Simulation summary

Crystal	Space group	Functional	Shortest P–P bond length [Å]	dNN(Tc–P) [Å]
TcP3	Pnma	r2SCAN	2.21	2.35